Calculated properties

compound  space group  method  states at the Fermi level [per eV per atom]
Zn2AuCu  I4/mmm  r2SCAN  0.24
FeZrP  P4/nmm  r2SCAN  0.27
AlV4C2Sb  P-6m2  r2SCAN  0.58
C14 Cr2Nb  -  r2SCAN  0.88
ZnCuPt2La  I-4m2  r2SCAN  0.43
CeTcIrSi2  I-4m2  r2SCAN  0.74
La2PdAl  P4/mmm  r2SCAN  0.49
Au3Ta  P-6m2  r2SCAN  0.43
Au4Bi  Imma  r2SCAN  0.29
AlIn5La  P4/mmm  r2SCAN  0.44
Zn6Ag6Y  Immm  r2SCAN  0.35
Ga3RhNi2Zr3  P-62m  r2SCAN  0.47
Cr4InSe8  F-43m  r2SCAN  0.61
GaZrY  P4/nmm  r2SCAN  0.75
Pt2Pd2NiFe4  C2/m  r2SCAN  0.60
Ti2Zr4C3Sb3  C2/c  r2SCAN  0.53